Calculated properties

r2SCAN+rVV10 predicts that the reaction MoO2Br2 → MoO2Br2* (in which the surface's Si-N bond parts) at a full inhibitor layer of acetic acid (bound by AcOH + NH2* → C2H3O2* + NH3; 4.3 per nm²) on a-Si3N4 slab terminated by NH2 (4.3 nm⁻²) and NH (4.3 nm⁻²) (simulation cell cross-section 1.16 nm²) (remark: one patch of a glass that a learned potential made; the slab has a lower form) has a qB(reacting Si, TS) from Bader charge analysis of 3.21 e, a qB(reacting N, TS) from Bader charge analysis of -1.74 e, a qB(reacting Mo, TS) from Bader charge analysis of 2.40 e and a qB(reacting O, TS) from Bader charge analysis of -1.16 e.

LDA on r2SCAN+rVV10 geometries gives a free-standing HfO2 slab (parent phase: polar orthorhombic Pca21, orientation: (001), cation layers: 6) (polar axis c, 1×2 cell, with 2 × (OH⁻ added on the positive face and H⁺ added on the negative face), doped with 1 Si for Hf per 52 Å² cell, dopants in the middle layers) (remark: not checked against measurements; sensitive to the arrangement of H; its sign can depend on which middle layer the dopants took) a change in vacuum-level offset upon doping (positive-polarization face minus negative-polarization face) of 0.93 eV.

PBE0-D3(BJ) gives gaseous MnBr3 a dipole moment of 0.45 D, a HOMO energy, E_HOMO of -8.35 eV, a computed frontier orbital energy gap of 2.58 eV, a zero-point vibrational energy (ZPVE) of 6.6 kJ/mol, a S°(298 K) of 382 J/(mol K) and a harmonic frequency of the mode with the highest IR intensity of 385 cm⁻¹.

r2SCAN-D4//ωB97X-D3(BJ) gives the gas-phase ligand exchange ZrCl4 + Al(C2H5)3 → Zr(C2H5)Cl3 + Al(C2H5)2Cl (remark: not checked against measurements) an enthalpy of reaction at 298 K of 6.8 kJ/mol.

HSE06-D3(BJ)//r2SCAN+rVV10 predicts that the reaction P(SiH3)3(g) + Cl* → P(SiH3)2* + SiH3Cl(g) (exchange with a surface group; the two bonds swap partners) at a surface Ge atom on Ge(110)-Cl surface (periodic surface cell, 1.36 nm²) (remark: not checked against measurements; includes the strain of a crowded layer) has a binding energy before reaction (negative if bound) of -0.46 eV, a reaction energy after desorption of the gaseous product, relative to the separated reactants of -0.14 eV and an energy change from separated reactants to products still adsorbed on the surface of 1.60 eV.

PBE0-D3(BJ)/SMD//B3LYP-D4 with no outer waters gives the aqueous conversion of [Ni(H3SiO4)2(H2O)4] (octahedral, triplet, ligand bound by 1 O and 1 OH, protonated at O ×5 and coordinated O) to [Ni(H3SiO4)2(H2O)3] (octahedral, triplet, ligand bound by 2 O and 1 OH, protonated at O ×5 and coordinated O) (balanced by liquid water; ligand, in any protonation state: silicate) (remark: not checked against measurements) a standard free energy change ΔG° at 25 °C of 10.1 kJ/mol.

HSE06 on r2SCAN geometries gives an O atom (bonded to 4 In; 3.07 Å from the defect) at interstitial H (charge +1; as a hydroxyl; nearest metals In at 2.5 Å, Zn at 2.6 Å, In at 2.8 Å, In at 2.8 Å and Zn at 2.8 Å) in amorphous indium gallium zinc oxide with an atomic ratio of In:Ga:Zn = 3:1:1 (remark: such values missed their lab check; a learned potential made the glass; includes a lasting rearrangement of the glass) a ¹⁷O quadrupolar coupling constant C_Q of 3.70 MHz.

harmonic transition-state theory on optB88-vdW//rev-vdW-DF2 gives the reaction Co(iPr-amd)* → Co(CH3CH(CH2)NC(CH3)NCH(CH3)CH3)* + H* on Co/Si-terminated CoSi(100) (iPr-amd: N,N'-diisopropylacetamidinate) (remark: the same calculation in rev-vdW-DF2 missed its lab check on barriers) a log₁₀ of the forward rate constant kf (s⁻¹) at 200 °C of 3.3, a log₁₀ of the forward rate constant kf (s⁻¹) at 300 °C of 5.1, a log₁₀ of the forward rate constant kf (s⁻¹) at 400 °C of 6.4 and a log10 kb (s⁻¹ per site, unit coverages) at 300 °C of 4.9.

r2SCAN-D4//ωB97X-D3(BJ) gives H atom loss from gaseous CoHCl2 to form CoCl2 (remark: not checked against measurements) a BDE at 0 K of 1.57 eV.

LAK + Boltzmann transport with a constant relaxation time predicts that Al1 Pt1 Zr1 in P-62c (r2SCAN-optimized geometry) (remark: the same calculation in r2SCAN missed its lab check on Hall coefficients for a constant mean free path; so anisotropic that a polycrystal's value can lie far from the mean) has an ordinary Hall coefficient for B ∥ a and ωcτ ≪ 1 at 295 K (RH < 0 for electrons) of 0.732 ×10⁻¹⁰ m³/C, an ordinary part of the weak-field Hall coefficient at 295 K for H//c (RH < 0 if electron-like) of 31.7 ×10⁻¹⁰ m³/C and an ordinary RH at 295 K (low-field limit, directional average, negative if electron-like) of 11.1 ×10⁻¹⁰ m³/C.

LDA predicts that a (100)-oriented TiO2/HfO2 superlattice in the rutile structure (2 and 1 cation planes in turn, stress-free, space group Pnn2, the ideal rutile cell's axes, single domain at 0 K and fixed strain) (remark: the same calculation in r2SCAN+rVV10 missed its lab check; the rutile cell can't hold a distortion that may lower it; the cell is polar, so this may be a frozen ferroelectric's response; undoped rutile TiO2 comes out much too soft) has an out-of-plane εr between E = ±1 MV/cm of 52.8, a field-induced out-of-plane polarization at 1 MV/cm of 4.59 μC/cm2 and an energy-storage density W at E = 1 MV/cm (E ⊥ layers) of 2.28 J/cm³.

r2SCAN molecular dynamics predicts that the recoil ejection of O from the surface of bare rutile GeO2(110) (momentum imparted along the outward normal to the topmost atom, O, held to the surface by 2 O-Ge bonds, 1.07 nm² surface cell at 0 K) (remark: not checked against measurements; from the kinematics of one elastic head-on hit from behind, so not a sputtering threshold) has a min. He ion impact energy for threshold recoil of 11.1 eV, a min. Ne ion impact energy for threshold recoil of 7.19 eV, a min. Ar ion impact energy for threshold recoil of 8.68 eV, a min. Kr ion impact energy for threshold recoil of 13.2 eV, a min. Xe ion impact energy for threshold recoil of 18.3 eV and an incident e⁻ energy at the onset of ejection by direct momentum transfer of 49.3 keV.

PBE0-D3(BJ) predicts that gaseous AlEt3(NHMe2) has a dipole moment of 4.20 D, a HOMO energy, E_HOMO of -6.24 eV, a computed frontier orbital energy gap of 5.77 eV, a zero-point vibrational energy (ZPVE) of 761.1 kJ/mol, a S°(298 K) of 528 J/(mol K) and a harmonic frequency of the mode with the highest IR intensity of 3005 cm⁻¹.

r2SCAN-D4//ωB97X-D3(BJ) gives the gas-phase ion-pair formation e⁻ + InMe(SiH3) → In(SiH3)⁺ + CH3⁻ + e⁻ (remark: not checked against measurements) a thermodynamic threshold (T = 0 K) of 8.45 eV.

transition-state theory on rev-vdW-DF2//r2SCAN+rVV10 predicts that the reaction [CHO2]* + HfCp(NMe2)3 → NMe2* + [CHO2]Hf(C5H5)(NMe2)2* (HfCp(NMe2)3 = (cyclopentadienyl)tris(dimethylamido)hafnium) at a full inhibitor layer of HCOOH (bound by HCOOH → CHO2* + ½ H2; 7.6 per nm²), less one molecule per cell, on clean (0001) facet of Ru (supercell area 1.57 nm², p_gas = 10 Pa) (remark: not checked against measurements; with estimated vibrations) has a log10 of the rate constant from the adsorbed state in s⁻¹ at 250 °C of -14.1.

r2SCAN predicts that a single Al impurity in porous organosilicate glass (SiCOH) with methyl groups numbering two-thirds of the Si atoms (defect charge +1, energetically preferred site of each cell, arithmetic mean over cells) (remark: this method missed its lab check; the glass is a bond-switching model) has a NN distance around Al of 1.57 Å.